Calculated properties

formula  space group  theory  remark  result
Mg2CoMoO6  R3  r²SCAN+U  -  calculated Eg^dir 2.03 eV
K2BrCl  R-3m  HSE06  -  calculated Eg^dir 5.87 eV
CuZn2GaS4  Pmn21  HSE06  -  calculated Eg^dir 2.73 eV
ZnAlSbSe  R3m  HSE06  -  calculated Eg^dir 0.96 eV; density 4.60 g cm⁻³; energy above the convex hull of competing phases 26 meV/atom
RbAg2CuTe2  C2/m  r²SCAN+rVV10  -  calculated Eg^dir 0.58 eV
Ga2Hg3S2Br4  Pnnm  HSE06  -  calculated Eg^dir 2.94 eV
samarium chromium selenide (SmCrSe3)  Pnma  HSE06  4f levels left out  calculated Eg^dir 0.68 eV
HfSb2O6  P3  HSE06  -  calculated Eg^dir 3.06 eV